Calculated properties

Within DFT-HSE06, B8P6SbAs in Amm2 is found to have a longest Sb–neighbour distance in the first coordination sphere of 2.182 Å.